Task: estimate the harmonic transition-state theory on rev-vdW-DF2 result for the reaction CHC* → C2* + H* on Si-terminated tetragonal WSi2(112) (remark: this method missed its lab check on barriers; a much lower path may exist).
Answer: log10 of the rate constant of the forward reaction in s⁻¹ at 200 °C -4.8, log10 of the rate constant of the forward reaction in s⁻¹ at 300 °C -1.6, log10 of the rate constant of the forward reaction in s⁻¹ at 400 °C 0.7 and base-10 logarithm of the per-site reverse rate constant in s⁻¹ at 300 °C and unit coverages 6.2